First-principles data

monoclinic HfO2, silicon replacing hafnium neighboring silicon replacing hafnium, charge +1, spin 1/2, about C1 symmetry, nucleus: O with 3 Hf at 2.06 to 2.18 Å, 2.56 Å from the atom with the most spin
functional: DFT-HSE06
atomic p spin population ρ_p (PAW sphere): 0.011 electrons

amorphous Ga-Zn oxide (Ga:Zn = 1:2), Zn atom (with a share of the trapped electrons; neighbours O at 2.02, 2.07 and 2.17 Å; nearest metal Zn at 2.40 Å; 3.74 Å from the defect) at interstitial H (charge -1; as a hydroxyl; nearest metals Ga at 2.4 Å, Ga at 2.5 Å, Zn at 2.8 Å, Ga at 2.8 Å and Zn at 3.3 Å)
functional: HSE06 ΔSCF on r2SCAN geometries
remark: not checked against measurements; a learned potential made the glass; it may ionize in a larger cell; metals trap two of the electrons, and in HSE06 such forms are almost never as stable as charge +1; includes a lasting rearrangement of the glass; without the cell's charged background, about 0.2 eV higher per unit of positive charge
E_B(Zn 2p) − ⟨E_B(Zn 2p, defect-free film)⟩: -0.63 eV

elementary step Ir(acac)* → Ir(CH3C(O)CHC(CH2)O)* + H* on the Ir(100) surface, acac: acetylacetonate
functional: rev-vdW-DF2
remark: this method missed its lab check
forward activation barrier from the adsorbed reactant: 0.59 eV

MgAl2O4 spinel (Fd-3m), Ca on Mg's site
functional: DFT-r2SCAN
net atomic charge of Ca from Bader analysis, defect charge state 0: 1.55 e

bare α-quartz SiO2(0001), closed by siloxane bridges, reaction N2H4 → NHNH2* + H* (dissociative adsorption), 1.44 nm² cell
functional: RPBE//r2SCAN+rVV10
remark: r2SCAN+rVV10 missed its lab check on barriers; another bond may react more easily; may be largely strain; the saddle covers only part of the step; the saddle may be that of another motion
E_a (from the adsorbed state): 2.59 eV
energy of the activated complex with the isolated reactants taken as zero: 2.87 eV

TiSi (Pnma), free-standing 1.95 nm thick (100) film, 24 atomic layers, both faces Ti-terminated and cut 0.86 Å above the next Si layer
functional: DFT-r2SCAN
relaxed interlayer spacing d_1,2 (layers numbered from the top): 0.322 Å
relaxed interlayer spacing d_2,3 (layers numbered from the top): 0.775 Å
relaxed interlayer spacing d_3,4 (layers numbered from the top): 0.843 Å

Mo(110) + 0.5 ML O (3-fold hollow, 2×1), one impact of a neutral 15 eV Ar atom, incident along the normal, aimed at a point 0.1 Å from the highest atom, which is O, on a line that passes 0.10 Å from O 1.1 Å above the top and 1.65 Å from Mo at the top, slab at 0 K, depths below the host's highest atom, negative above it
functional: r2SCAN molecular dynamics
remark: one trajectory, not a mean
E_kin,slab(t = 94.7 fs): 4.51 eV
E_kin,slab(t = 115.7 fs): 4.27 eV
E_kin,slab(t = 136.7 fs): 3.64 eV
E_kin,slab(t = 157.7 fs): 5.85 eV
E_kin,slab(t = 200.3 fs): 6.45 eV
E_kin,slab(t = 284.2 fs): 4.45 eV

surface reaction COOH(a) → CO(a) + OH(a) on ZrSi2(021) terminated by Si (cell with c < a < b)
functional: harmonic transition-state theory on rev-vdW-DF2
remark: this method missed its lab check on barriers; the barrier may be too low, as DFT didn't follow the whole path
log10 of the forward rate constant in s⁻¹ at 200 °C: 7.0
log10 of the forward rate constant in s⁻¹ at 300 °C: 8.3
log10 of the forward rate constant in s⁻¹ at 400 °C: 9.3
log10 of the reverse reaction rate per site in s⁻¹ at unit coverages and 300 °C: 0.6